Simulation summary

r²SCAN+rVV10 predicts that K2AgCuO4 (potassium silver copper oxide) in Amm2 has a mean atomic volume of 17.4 Å³/atom.

r²SCAN+D4 predicts that HgBrCl in Cmc21 has an enthalpy of formation of -0.69 eV atom⁻¹.

hybrid DFT (HSE06) gives TlCoF6 (thallium cobalt fluoride) in P-1 a mean atomic volume of 14.7 Å³/atom.

r²SCAN+rVV10 predicts that CdCr2Te4 (cadmium chromium telluride) in R-3m has a mean atomic volume of 25.8 Å³/atom.

hybrid DFT (HSE06) predicts that LiYSe2 in P3m1 has a mean atomic volume of 25.3 Å³/atom.

DFT (r2SCAN) predicts that KNa3HgTe3 in Pmm2 has a net magnetic moment μ of 0.00 μB/atom.

r²SCAN+rVV10 predicts that ZnZrN2 (zinc zirconium nitride) in P63mc has a calculated band-gap energy of 2.25 eV.

r²SCAN+rVV10 predicts that Tl2CuRhBr6 (thallium copper rhodium bromide) in R-3 has a mean atomic volume of 26.1 Å³/atom.

DFT (r2SCAN) predicts that Ca2PbCl6 (calcium lead chloride) in P-6 has an enthalpy of formation of -2.24 eV atom⁻¹.

DFT (r2SCAN) predicts that YBi in Pm-3m has a largest atomic magnetic moment of 0.05 Bohr magnetons, a volume magnetization μ_0M of 0.01 T, an abs(P(E_F)) of 30 % and a magnetic energy difference ΔE = E_other − E_FM (lowest-energy other order) of 0.3 meV per magnetic atom.

DFT (r2SCAN) predicts that ThPdPt2 in Cmcm has a net magnetic moment μ of 0.00 μB/atom.

hybrid DFT (HSE06) gives Sc2Sb3Te3Br9 in P31m a calculated smallest direct band-gap energy E_g,dir of 2.18 eV.